Computed values

Q: What does PET-MAD-S 1.6 (machine-learned potential) give for VW3C4 (No. 35)?
A: The K0 is 313 GPa.

Q: What does r²SCAN give for rock-salt lead selenide ([001], [110] shear strain component = +3.6%)?
A: The total energy per atom referenced to zero strain is 2.178 meV/atom and the τ is 0.658 GPa.